DFT results

BeZn3Te4 (#121), -1% equibiaxial strain in (001) / DFT-PBEsol / ε(0) 10.7
BaLuCuSe3 (#63) / DFT-HSE06 / theoretical bandgap energy 1.82 eV
CaRhO6Br (#149) / RPA@r²SCAN / E_f -0.83 eV atom⁻¹
CaZnSi3 (#107) / DFT-r2SCAN / E_f -0.13 eV atom⁻¹
Sr2Rh (#225) / DFT-r2SCAN / electronic DOS in a window of about ±0.2 eV centered on the Fermi energy 0.949 states/eV per atom / average Fermi velocity 3.342 10⁵ m/s / Voigt–Reuss–Hill shear modulus 12.62 GPa / Hill Young's modulus E_H 33.67 GPa / stiffness matrix element C11 81.20 GPa / stiffness matrix element C12 10.08 GPa
ScBa2TaO6 (Amm2) / DFT-PBEsol / E_f -3.24 eV atom⁻¹
Hf2AlC (#166) / r²SCAN+SOC / theoretical bandgap energy 0.00 eV
GdYO2F2 (C2/m) / DFT-HSE06 / volume per atom 13.5 Å³/atom
chalcopyrite MgSiP2, uniaxial ε_[110] = +2%, ε_⊥ = 0 / DFT-r2SCAN / E_strained − E_unstrained 3.427 meV/atom / uniaxial stress (tension positive) 2.601 GPa
ScIn2AlN4 (Cmmm), -3% uniaxial strain along [001], other dimensions held / DFT (LDA) / E_strained − E_unstrained 13.77 meV/atom / uniaxial stress (tension positive) -13.45 GPa
MgZnSSe (#123) / MS-B86bl / electronic DOS in a window of about ±0.2 eV centered on the Fermi energy 0.098 states/eV per atom
NbRhSi (#216) / vdW-DF-cx / theoretical bandgap energy 0.41 eV
PdAu (#12) / DFT-r2SCAN / electronic DOS in a window of about ±0.2 eV centered on the Fermi energy 0.713 states/eV per atom / average Fermi velocity 3.854 10⁵ m/s
In3Cr2NiO6 (#12) / DFT-HSE06 (remark: not the ground state) / volume per atom 12.6 Å³/atom
SnAu2InSb2 (#115) / AM05 / volume per atom 25.0 Å³/atom
MgLaCuP2 (#156) / DFT-r2SCAN / stiffness matrix element C13 52.51 GPa / stiffness matrix element C33 132.1 GPa / stiffness matrix element C44 43.35 GPa / Poisson's ratio (Voigt–Reuss–Hill average) 0.260 / speed of sound (longitudinal, polycrystalline) 5.561 km s⁻¹ / v_t (polycrystal) 3.166 km s⁻¹